r²SCAN with spin–orbit coupling run on MoCoPt6 [C2/m] finished: magnetocrystalline anisotropy energy per unit volume = 2.07 MJ/m³, magnetocrystalline anisotropy (MCA) = 1.5 meV per magnetic atom, anisotropy field = 23 T, magnetic hardness parameter κ = 7.01, theoretical maximum energy product = 11 kJ/m³, magnetization due to electron spin = 0.23 T
r2SCAN run on PbEuZr2O6 [Imm2] finished: magnetic polarization J = 0.58 T
r2SCAN run on NbRh3Al2 [P4/mmm] finished: net spin moment = 0.0 μB/atom
r²SCAN+U run on Sr3Mn2TaO9 [P-3m1] finished: elastic stiffness C11 = 320 GPa, elastic stiffness C12 = 103 GPa, elastic stiffness C13 = 102 GPa, elastic stiffness C33 = 322 GPa, elastic stiffness C44 = 108 GPa, elastic stiffness C14 = 2.2 GPa
r2SCAN run on Mg6InSn5 [Immm] finished: imaginary part of the dielectric constant due to interband transitions at 3 eV = 15, imaginary part of the dielectric constant due to interband transitions at 5 eV = 2.1
r2SCAN run on SrRuO3 [P6_3/mmc] finished: reflection dip wavelength λ_dip = 470 nm, reflectance at the dip minimum = 13 %
r²SCAN+rVV10 shifted to the HSE06 gap run on C10H7F3O3 [P-1] finished: refractive index n (λ → ∞) = 1.69, electronic contribution to the dielectric constant = 2.87, index of refraction n for 589 nm light = 1.74, static electronic birefringence = 0.349, Δn at 589 nm = 0.411, V-number = 19
r²SCAN+rVV10 run on Na4LiBi5 [P4/mmm] finished: imaginary part of the dielectric constant due to interband transitions at 3 eV = 1.5, imaginary part of the dielectric constant due to interband transitions at 5 eV = 3.9
r²SCAN+rVV10 run on C20H24Cl4N2O4Pd [P-1] finished: mean Bader basin volume V_Bader of N = 12.6 Å3, mean Bader basin volume V_Bader of H = 4.8 Å3, mean Bader basin volume V_Bader of Pd = 21.8 Å3, mean Bader basin volume V_Bader of C = 9.6 Å3, mean Bader basin volume V_Bader of O = 17.2 Å3, mean Bader basin volume V_Bader of Cl = 30.3 Å3
r²SCAN+rVV10 run on CsTl2In3I6 [C2/m] finished: enthalpy of formation = -0.8 eV atom⁻¹
r2SCAN run on Ti5Ni4Ir [P4/mmm] finished: net spin moment = 0.0 μB/atom
r2SCAN run on YZn2Al [Cmcm] (remark: metallic, and in good metals electrons carry most of the heat) finished: Pugh's ductility index (B/G) = 1.42, speed of sound (longitudinal) = 5.40 km s⁻¹, transverse sound velocity = 3.25 km s⁻¹, average sound speed v_avg = 3.60 km s⁻¹, Debye temperature = 405 K, minimal lattice thermal conductivity (k_min) = 0.95 W/mK
HSE06 run on Rb3Dy2ErO6 [C2/m] (remark: 4f levels left out) finished: calculated minimum direct band gap = 5.19 eV
r2SCAN run on Ag2CuAlSe4 [I-4] finished: volume = 24 Å3/atom
r2SCAN run on WFe4Ni [F-43m] finished: reflection dip wavelength λ_dip = 480 nm, reflectance at the dip minimum = 52 %
r²SCAN+rVV10 run on CaSeBr [C2/m] finished: closest Se–Se contact distance = 2.41 Å, Ca–Br nearest-neighbor distance = 2.93 Å
r2SCAN run on LiCmTiO4 [P4/nmm] finished: Ti–O nearest-neighbor distance = 1.78 Å, Li–O nearest-neighbor distance = 2.00 Å, nearest-neighbour distance d(Cm–O) = 2.30 Å
r²SCAN+rVV10 run on Fe(BC4N4)2·2H2O [I-42d] finished: Fe 3d electron count per atom (filled states) = 6.1, occupied Fe 3d band centre relative to the VBM = -3.21 eV, B 2p electron count per atom (filled states) = 2.3, occupied B 2p band centre relative to the VBM = -8.76 eV, C 2p electron count per atom (filled states) = 2.3, occupied C 2p band centre relative to the VBM = -5.68 eV
r²SCAN+U run on Ba2NpO5 [C2/c] finished: enthalpy of formation = -3.2 eV atom⁻¹
r2SCAN run on ErPdSi [Pmmn] finished: plasma energy ħω_p = 3.22 eV, square root of the mean-square Fermi velocity = 5.02 ×10⁵ m/s, product of electrical resistivity ρ and carrier mean free path λ = 25.1 ×10⁻¹⁶ Ω m², lowest Drude plasma frequency = 2.63 eV, maximum Drude plasma frequency = 3.99 eV, ρλ along the most favorable axis = 17.0 ×10⁻¹⁶ Ω m²
r2SCAN run on NaVSe2 [R-3m] finished: plasma energy ħω_p = 0.77 eV, square root of the mean-square Fermi velocity = 1.94 ×10⁵ m/s, product of electrical resistivity ρ and carrier mean free path λ = 184 ×10⁻¹⁶ Ω m², lowest Drude plasma frequency = 0.37 eV, maximum Drude plasma frequency = 0.91 eV, ρλ along the most favorable axis = 142 ×10⁻¹⁶ Ω m²
r²SCAN+rVV10 run on Tl3BiTe [P21/m] finished: imaginary part of the dielectric constant due to interband transitions at 0.5 eV = 6.6, imaginary part of the dielectric constant due to interband transitions at 0.75 eV = 11, imaginary part of the dielectric constant due to interband transitions at 1 eV = 13, imaginary part of the dielectric constant due to interband transitions at 1.25 eV = 24, imaginary part of the dielectric constant due to interband transitions at 1.5 eV = 31, imaginary part of the dielectric constant due to interband transitions at 2 eV = 26
HSE06 run on LiCa2CuH6 [Fm-3m] finished: calculated minimum direct band gap = 1.01 eV, calculated SOC-corrected band gap = 1.01 eV
HSE06 run on C11H9NO4 [P2_1] finished: calculated E_g = 4.1 eV
r2SCAN run on GdScO3 [Imma] finished: net spin moment = 0.0 μB/atom
r²SCAN+rVV10 run on C12H11N3O3 [P-1] finished: N 2p electron count per atom (filled states) = 2.9, occupied N 2p band centre relative to the VBM = -5.26 eV
r2SCAN run on SrYIO6 [P-31c] finished: I–O nearest-neighbor distance = 1.88 Å, Y–O nearest-neighbor distance = 2.27 Å, Sr–O nearest-neighbor distance = 2.55 Å
HSE06 run on Au(SeH)Se [C2/m] finished: calculated E_g = 0.3 eV
r²SCAN+U shifted to the HSE06 gap run on In3MoO7 [P21] finished: refractive index at 589 nm at 8° to the c axis = 2.42, b-axis refractive index at 589 nm = 2.43, 589 nm index of refraction with vibration direction approximately normal to (100) = 2.64
r²SCAN shifted to the HSE06 gap run on CaCu2Si8O20 [P-421c] finished: refractive index n (λ → ∞) = 1.69, electronic contribution to the dielectric constant = 2.86, index of refraction n for 589 nm light = 1.74, static electronic birefringence = 0.202, Δn at 589 nm = 0.260, V-number = 15
r2SCAN run on Mo2PdPt3 [Pmm2] finished: modulus of rigidity (G) = 135 GPa, E = 350 GPa, Poisson's ratio (μ) = 0.29, theoretical density = 16.3 g/cm³, bulk modulus = 282 GPa, universal anisotropy factor A_U = 0.54
HSE06 run on Ag2ClF2 [Fddd] finished: calculated E_g = 0.9 eV